Calculated properties

r²SCAN run on LaGaOS2 [Pbcm] finished: mean on-site interatomic force constant (IFC) for La = 114 N/m, mean on-site interatomic force constant (IFC) for Ga = 255 N/m, mean on-site interatomic force constant (IFC) for O = 205 N/m, mean on-site interatomic force constant (IFC) for S = 124 N/m
r²SCAN run on pyrochlore-type Pd2In2O7 finished: mean on-site interatomic force constant (IFC) for Pd = 629 N/m, mean on-site interatomic force constant (IFC) for In = 191 N/m, mean on-site interatomic force constant (IFC) for O = 245 N/m